According to LAK, Co<sub>4</sub>Ge<sub>2</sub>HfSi<sub>2</sub>Zr (Amm2, #38) (remark: doubtful: it includes the strain energy of another functional's geometry) has a mixing enthalpy with respect to Cmmm Co<sub>4</sub>HfZrSi<sub>4</sub> and Cmmm Co<sub>4</sub>HfZrGe<sub>4</sub> of 5.339 meV atom⁻¹.